First-principles data

Crystal; System; Functional; Remark; SD of E_form over sites (charge state +1) [eV]
F on O's site in amorphous InGaZnO4; Fermi level at the conduction band minimum, against ½F2 and ½O2; HISS; "a learned potential made the glass; not checked against measurements; some sites trap no further electrons"; 0.35